Calculated properties

When CH3CH(CH3)CHC(CH3)CH3 adsorbed on Ru(0001) is calculated with optB88-vdW//rev-vdW-DF2 (remark: the same calculation in rev-vdW-DF2 missed its lab check), the E_ad (negative = bound) is -1.28 eV and the E_form using CH4 gas and H2 gas as references is 3.77 eV.